{"formula": "reaction of the HF2⁻ anion with Sn(OH)3–OSn(OH)3 (model compound for SnO2) that cleaves the Sn–O linkage in water", "case": "1 further explicit water, etchant at 1 mol/L, a path on which the metal first binds the new group", "xc": "ωB97M-V/SMD//B3LYP-D4", "remark": "this method missed its lab check; includes the metal's uptake of water; the metal may hold too few waters; with so few waters the separated reactants lie too high, so the etchant seems too reactive; forms with a further bridge, which can be much lower, were left out", "electronic energy of the pre-reaction complex with respect to the separated reactants [kJ mol⁻¹]": -83.5, "Eel(TS1, Sn-F formation) − Eel(separated reactants) [kJ mol⁻¹]": -81.8, "electronic energy of the first intermediate (bond intact, new non-water ligand on the metal) relative to the separated reactants [kJ mol⁻¹]": -134.0, "relative electronic energy of TS2 (H transfer, separated reactants as zero) [kJ mol⁻¹]": -124.1, "electronic energy of the second reaction intermediate referenced to the free reactants (before bond cleavage, metal bearing a new non-water ligand) [kJ mol⁻¹]": -148.8, "electronic energy of the third transition state relative to the separated reactants (Sn-F forms and H transfer) [kJ/mol]": -136.7}
{"formula": "Rh–Te pair (neutral atoms, isolated)", "case": "lowest electronic state found, relative to the separate atoms", "xc": "scalar-relativistic r²SCAN", "remark": "not checked against measurements", "interaction potential at an internuclear distance of 1.4 Å [eV]": 43.53, "interaction potential at an internuclear distance of 1.5 Å [eV]": 26.80, "interaction potential at an internuclear distance of 1.6 Å [eV]": 15.69, "interaction potential at an internuclear distance of 1.8 Å [eV]": 3.942, "interaction potential at an internuclear distance of 2 Å [eV]": -0.881, "interaction potential at an internuclear distance of 2.2 Å [eV]": -2.701}
{"formula": "gas-phase reaction of TiI4 with HN(CH3)2 to form Ti(N(CH3)2)I3 by proton transfer and HI elimination", "xc": "transition-state theory with Eckart tunneling on r²SCAN-D4//ωB97X-D3(BJ)", "remark": "the same calculation in ωB97M-V missed its lab check on rates", "log10 k_HPL at 100 °C (k in cm³/molecule/s)": -15.7, "log10 k_HPL at 200 °C (k in cm³/molecule/s)": -15.2, "log10 k_HPL at 300 °C (k in cm³/molecule/s)": -14.9, "log10 k_HPL at 400 °C (k in cm³/molecule/s)": -14.6}
{"formula": "gaseous Hf(OtBu)4", "case": "name: tetrakis(tert-butoxo)hafnium", "xc": "PBE0-D3(BJ)//ωB97X-D3(BJ)", "remark": "not checked against measurements", "VIE [eV]": 8.61, "adiabatic IP [eV]": 8.34}
{"formula": "fluorinated α-Al2O3(1-102), with 8.2 terminal F and 8.2 bridging F per nm²", "case": "etch step *AlF3 + *O + HF(g) + HF(g) → *AlF3-F + *O-H + HF(g) (HF splitting its H-F bond over AlF3 and O, with a second HF as the proton's relay), 1.22 nm² cell", "xc": "r²SCAN+rVV10", "remark": "the surface is metastable, as it has a lower form", "zero-point energy correction to the reaction energy, from separated reactants to separated products [eV]": 0.15}
{"formula": "HfCl4 adsorbed on chlorinated m-HfO2(-111) (2.3 nm⁻² terminal Cl, 6.9 nm⁻² bridging Cl)", "case": "coverage 0.76 per nm², intact", "xc": "rev-vdW-DF2//r²SCAN+rVV10", "remark": "not checked against measurements", "adsorption energy (negative if bound) [eV]": -0.44}
{"formula": "amorphous In-Zn oxide (In:Zn = 5:1)", "case": "Zn atom (neighbours O at 1.84, 1.88 and 1.97 Å; nearest metal In at 3.20 Å; 3.71 Å from the defect) at interstitial H (charge +1; as a hydroxyl; nearest metals In at 2.4 Å, In at 2.5 Å, In at 2.6 Å, In at 2.8 Å and In at 3.3 Å)", "xc": "r2SCAN", "remark": "such values missed their lab check; a learned potential made the glass", "⁶⁷Zn quadrupolar coupling constant C_Q [MHz]": 55.4, "asymmetry parameter η of the electric field gradient tensor": 0.39}
{"formula": "a-Ta2O5 slab with 4.7 surface OH per nm²", "case": "reaction HfI4 → HfI3* + I*, 1.27 nm² cell, gas at 10 Pa", "xc": "transition-state theory on rev-vdW-DF2//r²SCAN+rVV10", "remark": "this method missed its lab check on sticking probabilities; a lower path may exist; includes a surface proton's move; one patch of a glass that a learned potential made; the product can fall back, so it assumes a further step that takes 1 s; the saddle covers only part of the step; the slab has a lower form; with estimated vibrations", "lg(r_net / s⁻¹) per site, competing pathways excluded, T = 150 °C": -7.3, "lg(r_net / s⁻¹) per site, competing pathways excluded, T = 250 °C": -6.2, "lg(r_net / s⁻¹) per site, competing pathways excluded, T = 350 °C": -5.4, "lg(r_net / s⁻¹) per site, competing pathways excluded, T = 450 °C": -5.0}
{"formula": "OH/NH-covered β-Si3N4(0001), with 6.0 OH nm⁻² and 6.0 NH nm⁻²", "case": "bis(dimethylamino)dimethylsilane adsorbed, 1.50 nm² cell", "xc": "ωB97M-V//r²SCAN+rVV10", "remark": "not checked against measurements; the slab has a lower form", "energy change on adsorption of the intact molecule (negative if bound) [eV]": -0.95}
{"formula": "4H-SiC", "sg": "P6_3mc, no. 186", "case": "Ta_Si center, on the quasi-cubic site of Si, net spin 1 μB at charge 0 and 2 μB at charge -1", "xc": "DD-r²SCAN", "(0/−1) charge transition level above the VBM [eV]": 3.28, "(0/−1) charge transition level below the CBM [eV]": 0.22}
{"formula": "Ta(CH3O)2 adsorbed on Al-terminated Al3Ta(110)", "xc": "rev-vdW-DF2", "minimum Ta-Ta bond length between adsorbate and surface [Å]": 2.70, "nearest surface Al distance from adsorbate Ta [Å]": 2.79, "nearest surface Al distance from adsorbate O [Å]": 1.98, "longest Ta-O bond length in the adsorbate [Å]": 2.03, "longest C-O bond length in the adsorbate [Å]": 1.44}
{"formula": "hexagonal HfNi3", "sg": "P6_3/mmc, no. 194", "case": "r2SCAN structure", "xc": "PBEsol + Boltzmann transport with a constant mean free path", "remark": "the same calculation in r2SCAN missed its lab check; the mean Hall coefficient's sign depends on the scattering that is assumed; so anisotropic that a polycrystal's value can lie far from the mean", "low-field Hall coefficient R0 for H ∥ a at T = 295 K [×10⁻¹⁰ m³/C]": -4.60, "ordinary part of the weak-field Hall coefficient at 295 K for H//c (RH < 0 if electron-like) [×10⁻¹⁰ m³/C]": 11.1, "direction-averaged initial slope dρ_H/dB of the ordinary Hall resistivity at 295 K (negative if electron-like) [×10⁻¹⁰ m³/C]": 0.631}
{"formula": "Ge", "case": "Cu_Ge center, net spin 1 μB at charge -2 and 0 μB at charge -3", "xc": "HISS", "remark": "this method missed its lab check", "(−2/−3) charge transition level above the VBM [eV]": 0.73, "(−2/−3) charge transition level below the CBM [eV]": 0.33}
{"formula": "fluorinated monoclinic ZrO2(-111), with 18.0 F per nm²", "case": "etch step *ZrF4 + *O + HF(g) + HF(g) → *ZrF4-F + *O-H + HF(g) (HF splitting its H-F bond over ZrF4 and O, with a second HF as the proton's relay), at a site with one Zr that starts bonded to O at 1.97, O at 1.99, O at 2.24, F at 2.02, F at 2.07, F at 2.16 and F at 2.36 Å, 1.33 nm² cell", "xc": "RPBE//r²SCAN+rVV10", "remark": "not checked against measurements; the surface is metastable, as it has a lower form", "E(TS) − E(adsorbed reactants) [eV]": 1.43, "saddle-point energy relative to the separated-reactant asymptote [eV]": 1.22, "reverse activation energy relative to the adsorbed products [eV]": 0.05, "effective barrier (largest energy rise from an earlier to a later state along the pathway, including desorption) [eV]": 1.49}
{"formula": "bixbyite In2O3", "case": "(N_O–Si_In) defect complex, charge +3, spin 1/2, on the In site with 6 O at a mean 2.19 Å, about C1 symmetry, nucleus: N with 1 O at 1.36 Å and 1 Si at 1.79 Å, part of the defect and with the most spin", "xc": "r²SCAN on HSE06 geometries", "¹⁴N nuclear quadrupole coupling constant [MHz]": -5.17, "Voronoi spin population of the atom [electrons]": 0.709}
{"formula": "cleavage of the Ge–Ge bond in Ge(GeH3)F2-GeH3 (Ge cluster model) by HF in aqueous solution", "case": "3 further explicit waters, etchant at 1 mol/L, direct path with no adduct", "xc": "ωB97M-V/SMD//B3LYP-D4", "remark": "this method missed its lab check; the vibrations don't confirm a saddle", "Gibbs energy of the first transition state relative to the separated reactants (Ge-F forms, Ge-Ge breaks and 2 H transfers, 25 °C) [kJ/mol]": 145.0}